First-principles data

We ran LDA on Ti6PtSn2 (space group P-62m) and found that its density of states within about 0.4 eV of the Fermi level is 1.114 states/eV per atom.